[rev-vdW-DF2] SiH2I2 adsorbed on Si-terminated NiSi2(111) precovered with 8.7 Cl per nm², 1.15 nm² cell (remark: the surface itself rearranges): r_max(I–Si), adsorbate-internal bonds = 2.46 Å, r_max(Si–H), adsorbate-internal bonds = 1.49 Å
[HSE06 on r²SCAN geometries] Ga-Zn-O in the amorphous phase (Ga:Zn at. ratio 1:5), Zn atom (bonded to 4 O; 2.96 Å from the defect) at interstitial H (charge -1; as H on metal; nearest metals Zn at 1.7 Å, Zn at 1.8 Å, Zn at 2.9 Å, Zn at 3.0 Å and Ga at 3.1 Å) (remark: such values missed their lab check; a learned potential made the glass; usually not the lowest form at this charge): C_Q (e²qQ/h) of ⁶⁷Zn = 20.9 MHz
[HSE06-D3(BJ)//r²SCAN+rVV10] Si₀.₅Ge₀.₅(100)-2×1 capped with one Cl per dimer atom, etch step (*Ge)2SiCl2 + Cl(g) → (*Ge)SiCl3 + *Ge• (Cl• breaking the Si-Ge back bond, from the Si side; once the site has reacted with 1 Cl2), four-coordinate silicon site, initial bond distances 2.03 and 2.09 Å to chlorine, 2.37 and 2.43 Å to germanium, 1.22 nm² cell (remark: this method missed its lab check on barriers; a higher saddle may lie on the way; includes the strain of a crowded layer; one random arrangement of the alloy; semilocal DFT tends to lower or remove radicals' barriers; the path was followed in a higher electronic state; the saddle covers only a later part of the step; the saddle covers only part of the step; the saddle may be that of another motion): barrier height for the reverse reaction = 2.39 eV
[RPBE//rev-vdW-DF2] SiBr₂I* → SiBrI* + Br* on the Si/Ti-terminated C54-TiSi₂(131) surface (lattice parameters a < b < c): forward barrier E_a,fwd, referenced to the adsorbed reactant = 0.14 eV
[HISS] wurtzite GaN (P63mc), interstitial Ta, net spin 1 μB at charge +2 and 0 μB at charge +1, in a metastable form at charge +2 (remark: the same atoms are lower as another defect; other motions may carry the capture; such barriers missed their lab check, and real ones can be far lower): hole capture barrier from Marcus theory (initial charge state +1) = 0.66 eV
[rev-vdW-DF2] clean NiAl(110) surface, ordered monolayer of the carboxylic acid C5H10O2 (R-COOH → RCOO* + ½ H2, R = butyl), 2-molecule cell, 3.46 molecules/nm² (remark: this kind of calculation missed its lab check; such tilts were far too large): average inclination of the tails to the substrate normal = 76 degrees
[r²SCAN-D4//ωB97X-D3(BJ)] gas-phase ligand exchange between Ga(C₂H₅)₃ and GeH₄ to form GaH(C₂H₅)₂ and GeH₃CH₂CH₃ (remark: not checked against measurements): singlet TS enthalpy relative to isolated reactants (T = 298 K) = 110.2 kJ mol⁻¹
[DFT-HSE06] Ge_Al substitutional at a three-N-backed Al dangling-bond site near a Si₃N₄/polar-face Al₀.₂₅Ga₀.₇₅N interface, 0.7 Å from interface 1 on the Al₀.₂₅Ga₀.₇₅N side, metal-face Al₀.₂₅Ga₀.₇₅N(0001) in contact with Si₃N₄ (remark: one site in one model; a hybrid's energy for a metal is a doubtful reference; not checked against measurements): passivation reaction energy (negative if exothermic) exchanging atoms with Ge and fcc Al (Fermi level at mid-gap of Al0.25Ga0.75N) = 2.52 eV
[LC-ωPBE-D3(BJ)/SMD//B3LYP-D4 with no outer waters] the aqueous conversion of [Fe(C2H3N3)2(H2O)4]²⁺ (octahedral, quintet, ligand bound by 2 ring N, protonated at ring N ×2) to [Fe(C2H3N3)2(H2O)3]²⁺ (trigonal bipyramidal, quintet, ligand bound by 2 ring N, protonated at ring N ×2), balanced by liquid water; ligand, in any protonation state: 1,2,4-triazole (remark: not checked against measurements): standard ΔG at 25 °C = -1.6 kJ mol⁻¹
[harmonic transition-state theory on RPBE//rev-vdW-DF2] reaction Ir(MeCp)(chd)* → Ir(MeCp)* + chd* on Ir(111) precovered with 5.6 NH per nm², 1.61 nm² cell, chd: 1,3-cyclohexadiene (remark: the layer has a lower arrangement that the search missed; the search may have missed a lower arrangement of the layer; a lower path, on which other bonds change too, may exist; DFT didn't follow the whole path; may be too fast, as any rise to the separated fragments isn't counted; the reactant is unbound in this method, so this means little): log10(k_f/s⁻¹) at 200 °C = -10.9, log10(k_f/s⁻¹) at 300 °C = -6.6, log10(k_f/s⁻¹) at 400 °C = -3.6
[ωB97M-V/SMD//B3LYP-D4 with no outer waters] aqueous [TaO(H2SiO4)(OH)3(H2O)]²⁻, distorted octahedral, singlet, ligand bound by 1 O, protonated at O ×2; ligand, in any protonation state: silicate: Ta IAO atomic charge = 1.87 e, total IAO charge on coordinated H₂SiO₄ = -1.43 e, IAO charge on the water ligand = -0.01 e, IAO charge q(O) of the oxo group = -0.88 e, IAO charge per coordinated OH group (avg.) = -0.52 e, q_IAO(most positive H) = 0.409 e
[DFT-HSE06] anatase TiO₂, zinc substitutional on titanium, overall spin moment 2 μB when the defect charge is +2, 1 μB when it is +1 (remark: the same atoms are lower as another defect; such energies were too low in their lab check): vertical transition energy for radiative electron capture, initial charge state +2 = 1.64 eV
[DFT-r2SCAN] In-Ga-O in the amorphous phase (In:Ga at. ratio 1:1), Ga atom (bonded to 4 O at 1.83 to 1.95 Å), sample 5, generated by quenching, no defect introduced (remark: such values missed their lab check; a learned potential made the glass): ⁷¹Ga QCC (C_Q) = -26.0 MHz, EFG asymmetry parameter η = 0.85
[DFT-r2SCAN] In-Ga-O in the amorphous phase (In:Ga at. ratio 2:1), O atom (neighbours Ga at 1.94 Å (which has 5 O), In at 2.13 Å (6 O), In at 2.23 Å (6 O), In at 2.27 Å (6 O)), sample 3, generated by quenching, no defect introduced (remark: not checked against measurements; a learned potential made the glass): O 1s BE shift (initial state only) vs. mean O BE of the defect-free film = 0.28 eV
[rev-vdW-DF2] 6-atom magnesium cluster supported on bare β-Si₃N₄(0001), best structure from the search, no reaction with the substrate (remark: the same calculation in r2SCAN+rVV10 missed its lab check; the intact adatom is only metastable; the surface is metastable, as it has a lower form; the flat form isn't level): binding energy per atom relative to isolated adatoms (positive = bound) = -0.16 eV
[DFT-HSE06] monoclinic ZrO2 (P21/c), Ga on Zr's site next to a vacancy of O, charge -2, spin 1/2, on the O site with 3 Zr at a mean 2.09 Å, about C1 symmetry, nucleus: Zr with 7 O at 2.05 to 2.28 Å, 3.38 Å from the atom with the most spin (remark: hardly checked against measurements for such a metal; the orbital term is left out, and may be large; the isotropic part lacks core polarization): b(⁹¹Zr) (axial hf coupling, A∥ = a + 2b) = -1.44 MHz
[DFT-r2SCAN] Ga-Zn-O in the amorphous phase (Ga:Zn at. ratio 2:1), O atom (bonded to 2 Ga and 1 Zn; 3.40 Å from the defect) at interstitial H (charge -1; as a hydroxyl; nearest metals Ga at 2.5 Å, Zn at 2.5 Å, Zn at 2.5 Å, Zn at 2.6 Å and Ga at 2.7 Å) (remark: such values missed their lab check; a learned potential made the glass; metals trap two of the electrons; includes a lasting rearrangement of the glass): ¹⁷O quadrupolar coupling constant C_Q = 5.32 MHz, EFG asymmetry parameter η = 0.32
[DD-PBE0 on HSE06 geometries] wurtzite ZnO (P63mc), Ag on Zn's site next to Ga on Zn's site, charge +1, spin 1/2, about C1 symmetry, nucleus: Ga with 4 O at 1.83 to 1.87 Å, part of the defect, 3.53 Å from the atom with the most spin: ⁶⁹Ga nuclear quadrupole coupling eQV_zz/h = -11.5 MHz, net spin within the atom's Voronoi cell = 0.000 electrons
[r²SCAN on HSE06 geometries] m-HfO₂, sulfur substitutional on oxygen adjacent to a hafnium-site vacancy, charge -1, spin 1/2, on the O site with 3 Hf at a mean 2.08 Å, about C1 symmetry, nucleus: O with 3 Hf at 2.05 to 2.10 Å, 2.76 Å from the atom with the most spin (remark: this charge is never the stable one): ¹⁷O C_Q = 1.44 MHz, net spin within the atom's Voronoi cell = 0.014 electrons
[r²SCAN+rVV10 on rev-vdW-DF2 geometries] uncoated rutile-phase SnO₂(110), ordered monolayer of the carboxylic acid C8H8O2 (R-COOH → RCOO* + H*, R = benzyl, H* on a surface anion), 2-molecule cell, 3.11 molecules/nm² (remark: not checked against measurements; sensitive to the slab's thickness): ΔE_rxn per molecule (vs uncoated surface + gas, negative if favourable) = -3.10 eV
[DFT-r2SCAN] interstitial H in amorphous In2O3 (in cells of 150 atoms) (remark: a learned potential made the glass; the activation energy is too high, to judge by measurements on In-Ga-Zn oxides): σ(E_m) for long-range migration from the deepest site, over samples, q = +1 = 0.11 eV
[DFT-r2SCAN] Al₀.₆₇Sc₀.₃₃N (wurtzite), Mg content 4.17% and Ti content 4.17% of cation sites, 0 GPa, one Al₂₈Sc₁₆Ti₂Mg₂N₄₈ quasirandom supercell, spatially uniform +P to −P switching through P6_3/mmc (remark: not checked against measurements): polarization reversal barrier = 61.9 meV per formula unit, reaction energy of polarization switching, E_final − E_initial, without dopant rearrangement = 7.0 meV per formula unit, ferroelectric polarization P_s along c, half of the total reversal 2P_s = 108.1 μC cm⁻²
[B3LYP-D4/C-PCM] fourth transition state in the aqueous cleavage of the Si-O bond of SiF2-O in the ring SiF2O(SiH2O) (a cluster model of strained SiO2) by H3PO4, 3 further explicit waters, etchant at 1 mol/L, associative path; at this point: H transfer: distance between the central Si and the leaving O = 1.855 Å, imaginary frequency (absolute value) = 434 1/cm
[r²SCAN+rVV10//rev-vdW-DF2] CO₂(ads) → CO(ads) + O(ads) on HfN(100) with mixed Hf/N termination (remark: not checked against measurements): energy of reaction with all species adsorbed separately = 0.17 eV
[LAK on r²SCAN geometries] In-Ga-Zn oxide (amorphous, 3:2:1 metal atomic ratio), In atom (bonded to 6 O; to 5 O without the defect; 3.97 Å from the defect) at an O vacancy (charge 0; the missing O was bonded to 1 In and 2 Ga; nearest metals Ga at 1.5 Å, Ga at 1.7 Å, In at 2.7 Å, Ga at 3.3 Å and Zn at 3.6 Å) (remark: such values missed their lab check, which had only other elements; a learned potential made the glass): C_Q (e²qQ/h) of ¹¹⁵In = 230 MHz
[optB88-vdW//rev-vdW-DF2] reaction NiCl* → Ni* + Cl* on Ni-terminated δ-Ni2Si(100) (axes b < a < c) precovered with 15.3 Si per nm², A = 1.05 nm² (remark: the same calculation in rev-vdW-DF2 missed its lab check on clean surfaces' barriers; the barrier may be far too high, as the path may not begin at the reactant's lowest pose): reverse activation barrier from the separately adsorbed products = 0.80 eV, ΔE_a,app (covered − clean), with gas-phase reference states = 0.24 eV
[HSE06 on r²SCAN geometries] AlSb (F-43m) with Zn replacing 3.12% of the Al atoms (5.4×10²⁰ cm⁻³), periodic dopant array, charge state q = 0, cell fixed to the undoped r2SCAN+rVV10 lattice, no SOC (remark: not checked against measurements): root-mean-square matrix element for hole scattering by dopants, multiplied by the cell volume, at wavevector transfer 0.51 Å⁻¹ and 0.21 eV from the band edge = 63 eV Å³
[RPBE//rev-vdW-DF2] N(CH₃)₂ adsorbed on the Mo(321) surface precovered with 7.2 × 10^14 C atoms/cm², A = 1.67 nm² (remark: the same calculation in rev-vdW-DF2 missed its lab check on clean surfaces; the surface itself rearranges): energy of formation from CH₄(g), NH₃(g) and H₂(g) = 0.66 eV
[DFT-HSE06] 2H-MoS₂ (P6₃/mmc, hexagonal), oxygen substitutional on sulfur adjacent to a molybdenum-site vacancy, 2H polytype, at the measured lattice, charge -2, C1 symmetry, local vibrational mode: the only one found about its light atoms (remark: the structure may be metastable in r2SCAN): harmonic vibrational wavenumber = 629 1/cm
[DFT-PBEsol] clean Si₀.₂₅Ge₀.₇₅(001)-2×1, band of the symmetric As-H stretch of AsH2 bonded to Si (one mode per cell) at the reacting site after the step AsH3(g) → AsH2* + H* (at the two atoms of one dimer (bare Si and bare Si)), simulation cell of 2.5 nm² (remark: not checked against measurements; the product may have lower forms): absolute IR intensity A per cell (E-field perpendicular to the surface) = 1.0 km/mol
[G0W0@ωB97X-D3(BJ)//ωB97X-D3(BJ)] gaseous W(CO)4(NCMe), name: (acetonitrile)tetracarbonyltungsten (remark: not checked against measurements): vertical ionization energy from occupied level 13 (counted from the HOMO, degenerate levels as one) = 16.2 eV, vertical ionization energy from occupied level 14 (counted from the HOMO, degenerate levels as one) = 16.7 eV, vertical ionization energy from occupied level 15 (counted from the HOMO, degenerate levels as one) = 17.4 eV, vertical ionization energy from occupied level 16 (counted from the HOMO, degenerate levels as one) = 18.4 eV, vertical ionization energy from occupied level 17 (counted from the HOMO, degenerate levels as one) = 19.0 eV, vertical ionization energy from occupied level 18 (counted from the HOMO, degenerate levels as one) = 19.3 eV
[HSE06 on r²SCAN geometries] InGaZnO₄ with an amorphous structure, Ga atom (bonded to 4 O; 3.35 Å from the defect) at interstitial H (charge +1; as a hydroxyl; nearest metals Ga at 2.5 Å, Ga at 2.5 Å, In at 2.8 Å, In at 2.8 Å and Ga at 3.2 Å) (remark: such values missed their lab check; a learned potential made the glass; includes a lasting rearrangement of the glass): ⁷¹Ga QCC (C_Q) = 28.9 MHz